Computed values

When the 119Sn Mössbauer spectrum of CeGaSn2Cl8 [P-1] is calculated with DFT-r2SCAN, the Sn isomer shift δ (vs. CaSnO3 or SnO2) is 4.04 mm/s, the quadrupole splitting ΔEQ of Sn is 1.08 mm/s, the Vzz at the Sn nucleus is -13.0 ×10²¹ V/m² and the EFG asymmetry (Sn) is 0.19.
When Sc6AgTe2 [Pnma] is calculated with DFT-r2SCAN, the logarithmic derivative of the magnetic moment with respect to volume is 3.48 and the hydrostatic bulk modulus is 71.3 GPa.
We ran r2SCAN shifted to the HSE06 gap on half-Heusler LiMgP and found that its direct absorption coefficient at 589 nm is 0.00 per μm and its η_max of an ideal 0.5 μm thick solar cell (direct transitions only) is 1.2 %.
When AuSbTe2 [R-3m] is calculated with DFT-HSE06, the computed band gap with SOC is 0.00 eV.